First-principles data

crystal; space group; system; observed; theory; result
ordered Sn0.2Si0.8C; I-4, no. 82; -; -; SevenNet-l3i5 (machine-learned potential); volume per atom 11.5 Å³/atom
wurtzite GaAs; P63mc; +1.5% uniaxial strain along [0001], other dimensions held; unstrained GaAs (cubic (Td)): band gap 1.5 eV (single crystal, direct); PBEsol; calculated band-gap energy 0.22 eV
defect chalcopyrite cadmium gallium telluride; -; -; -; LDA; lowest ω_opt(Γ) (< 0 if imaginary) 51.47 cm⁻¹
ScGeSbTe4; Cmme, no. 67; (001) in-plane biaxial strain of +1.6%; -; MACE-MPA-0 (machine-learned potential); volume per atom 31.2 Å³/atom